Crystal, Symmetry, System, Method, Result, experiment
ordered Al0.75In0.25P, P-43m, -, GFN1-xTB (tight binding), bulk modulus K 69 GPa, -
W2MoGe2Si4, Fmm2, "(100) surface, 4.6 Å film", GGA-PBEsol, density of states within about 0.2 eV of the Fermi energy 0.664 states/eV per atom, -
face-centered cubic Au, -, "(111) surface, d_slab = 4.7 Å", r²SCAN, workfunction 5.45 eV, "work function = 5.3 eV (single crystal, (111) face)"
GeSc2Te4, -, "Ga substituting for Ge in a sheet, 1 in 4", LDA, workfunction 5.77 eV, -
PbNbO3, Pm-3m, "Ga-for-Pb substitution (Ga_Pb), 1 of 8 replaced", r²SCAN, cell parameter a 4.049 Å; average distance from the dopant site to its 12 nearest neighbors 2.901 Å; lattice volume change on a per-atom basis -0.581 %, -
ordered Cd0.75Zn0.25S0.5Te0.5, Cmm2, -, r²SCAN, Debye characteristic temperature from elastic data 200.0 K, -
ordered In1.5Ga0.5O3, R3, -, GGA-PBE, cell parameter a 5.455 Å; lattice constant c 14.45 Å; theoretical density 6.826 g/cm^3; average nearest-neighbour interatomic distance 2.077 Å; mean interatomic distance between indium and its 6 nearest neighbouring atoms 2.219 Å, -
FeCoP, Pnma, "(001) surface, d_slab = 12.9 Å", GGA-PBEsol, density of states within about 0.2 eV of the Fermi energy 0.676 states/eV per atom; spin polarisation of the electronic states near the Fermi level -33.69 %; largest atomic spin magnetic moment 1.999 Bohr magnetons, -